First-principles data

Calculations on the (010) surface of monoclinic ZnMg<sub>3</sub>Ca (P2<sub>1</sub>/m, no. 11) (8.5 Å film) with DFT (r2SCAN) yield a surface energy of 0.8 J/m².
With hybrid DFT (HSE06), we obtain for the point defect Sn<sub>P</sub> (8-fold site) in alpha-WP<sub>2</sub> (1 in 24) a substitution energy of 1.9 eV.
Calculations on the point defect Ge<sub>S</sub> in 2H-NbS<sub>2</sub> (25% Ge) with rVV10 yield a density of states within about 0.4 eV of the Fermi level of 0.586 states/eV per atom.
Calculations on orthorhombic Sn<sub>3</sub>FeMn<sub>2</sub> (Cmmm, no. 65) with DFT (r2SCAN) yield a lattice constant a of 5.507 Å, a lattice constant b of 9.305 Å and a lattice constant c of 4.558 Å.
With PET-OMAD-S (machine-learned potential), we obtain for monoclinic PtRu<sub>6</sub> (C2/m, no. 12) (remark: without LO-TO splitting) a top optical phonon of 216 cm⁻¹.
Calculations on the (11-20) surface of rhombohedral ordered Sn<sub>0.8</sub>Ge<sub>0.2</sub>Te (R-3m, no. 166) (8.8 Å film) with DFT (LDA) yield an ionization potential of 4.6 eV.
Calculations on the (010) surface of monoclinic HgCd<sub>2</sub>Se<sub>2</sub>Te (Cm, no. 8) (4.4 Å film) with hybrid DFT (HSE06) yield an ionization potential of 6.0 eV.
With DFT-PBEsol, we obtain for the (100) surface of tetragonal In<sub>5</sub>Pt (I4/mcm, no. 140) (7.0 Å film) a density of states within about 0.2 eV of the Fermi level of 0.506 states/eV per atom.
Calculations on the point defect Ir<sub>Fe</sub> in ε-FeSi (1 in 16) with DFT (r2SCAN) (remark: doubtful: the moment doesn't fit the electron count, so bands are partly filled on this k-mesh) yield a net spin moment of the cell of 15.31 μB and a largest spin moment on one atom of 1.703 μB.
Calculations on tetragonal SnNi<sub>6</sub>TeSe (I4mm, no. 107) with DFT (r2SCAN) yield an energy of formation of -0.2 eV per atom.
Calculations on a neutral Zr-on-Co antisite in ZrCoCu4 (F-43m) (24-atom cell) with DFT (r2SCAN) (remark: doubtful) yield a net spin moment of the cell of 2.1 μB.
Calculations on a sheet of triclinic NbSe<sub>2</sub>Cl<sub>2</sub> (P-1, no. 2) (2 layers) with vdW-DF3-opt1 yield an ionization potential of 5.4 eV.
Calculations on the point defect Pt<sub>Ni</sub> in monoclinic WNiCa<sub>2</sub>O<sub>6</sub> (P2<sub>1</sub>/c, no. 14) (1 in 4) with hybrid DFT (HSE06) yield a lattice constant a of 5.486 Å, a lattice constant b of 5.644 Å, a lattice constant c of 9.411 Å, a mean distance from the doped site to its 6 nearest neighbours of 2.209 Å and a change in volume per atom of 2.551 %.
Calculations on the neutral point defect C<sub>i</sub> in monoclinic Cu<sub>3</sub>Pt<sub>2</sub> (C2/m, no. 12) (30-atom cell) with DFT-PBEsol yield a density of states within about 0.4 eV of the Fermi level of 0.555 states/eV per atom.
Calculations on the (11-20) surface of rhombohedral ordered Zr<sub>0.5</sub>Ti<sub>0.5</sub>As (R3m, no. 160) (5.5 Å film) with BLYP yield a work function of 3.7 eV.
With MACE-MPA-0 (machine-learned potential), we obtain for Ta2Mo5 (R-3m) a bulk modulus of 307 GPa.
With r2SCAN+rVV10+SOC, we obtain for the neutral point defect Ti<sub>W</sub> in rhombohedral Ta<sub>2</sub>WTi<sub>2</sub>C<sub>5</sub> (R3m, no. 160) (40-atom cell) a density of states within about 0.4 eV of the Fermi level of 0.258 states/eV per atom.
With DFT (r2SCAN), we obtain for a neutral Cu vacancy (7-fold site) in Ca3Cu7Ga2 (C2/m) (36-atom cell, from the pure elements) a defect formation energy of 0.9 eV.
Calculations on Ta4IrC2 (Cmcm) with DFT-PBEsol yield a density of states within about 0.4 eV of the Fermi level of 0.486 states/eV per atom.
With DFT (r2SCAN), we obtain for monoclinic Ga<sub>3</sub>SiCP<sub>3</sub> (Pm, no. 6) a bulk modulus of 107 GPa.
With MACE-MPA-0 (machine-learned potential), we obtain for the point defect Ag<sub>Cu</sub> in tetragonal CuO (P4<sub>2</sub>/mmc, no. 131) (1 in 16) a substitution energy of 1.0 eV.
With DFT-PBEsol, we obtain for monoclinic In<sub>8</sub>Hf<sub>5</sub>Y (Cm, no. 8) (middle pair) a density of states within about 0.4 eV of the Fermi level of 0.687 states/eV per atom.
Calculations on a neutral Te-on-Se antisite (site 3 of 6) in NbW3Se6Te2 (Pm) (24-atom cell, from the pure elements) with rVV10 yield a defect formation energy of 0.7 eV.
Calculations on the point defect P<sub>Se</sub> in tetragonal In<sub>2</sub>Ba<sub>3</sub>O<sub>5</sub>Se (P4/mmm, no. 123) (1 in 4) with optB88-vdW yield a net spin moment of the cell of 1.062 μB and a largest spin moment on one atom of 0.674 μB.
Calculations on the (10-11) surface of hexagonal Mn<sub>3</sub>Ge (P6<sub>3</sub>/mmc, no. 194) (9.0 Å film) with hybrid DFT (HSE06) (remark: doubtful: it includes the strain energy of another functional's geometry) yield a surface energy of 1.2 J/m².
Calculations on the (110) surface of Hf4ZrCo5 (P4/mmm) (6.6 Å film) with hybrid DFT (HSE06) yield a spin polarisation near the Fermi level of -11.15 % and a largest spin moment on one atom of 1.644 μB.
With DFT (LDA), we obtain for the point defect Te<sub>Sb</sub> (site 1 of 7) in monoclinic ordered In<sub>0.875</sub>Ga<sub>0.125</sub>As<sub>0.125</sub>Sb<sub>0.875</sub> (Cm, no. 8) (1 in 21) a calculated gap between filled and empty levels of 0.000 eV.
With MACE-MPA-0 (machine-learned potential), we obtain for rhombohedral ordered PbS<sub>0.5</sub>Se<sub>0.25</sub>Te<sub>0.25</sub> (R-3m, no. 166) a volume of 30 Å³ per atom.
With PET-MAD-S 1.6 (machine-learned potential), we obtain for the point defect Ga<sub>Ge</sub> in hexagonal Rh<sub>6</sub>HfGe<sub>3</sub>P (P-6m2, no. 187) (1 in 9) a substitution energy of 0.1 eV.
Calculations on the neutral point defect Cu<sub>i</sub> in trigonal GaBaNaF<sub>6</sub> (P312, no. 149) (27-atom cell) with hybrid DFT (HSE06) yield a calculated widest gap near the Fermi level of 2.400 eV, a calculated gap between filled and empty levels of 2.400 eV, a net spin moment of the cell of 1 μB and a largest spin moment on one atom of 0.511 μB.
Calculations on rhombohedral Ca<sub>2</sub>S (R-3m, no. 166) with DFT-PBEsol yield a density of states within about 0.4 eV of the Fermi level of 0.497 states/eV per atom.
With HSE06+D3, we obtain for a sheet of ZrSnS3Se (Pmn21) (1 layer) a cleavage energy of 0.2 J/m².